Simulation summary

| compound | symmetry | functional | K_0 [GPa] |
|---|---|---|---|
| Hf2Ta6Si3Ge | C2 | SevenNet-0 (machine-learned potential) | 192 |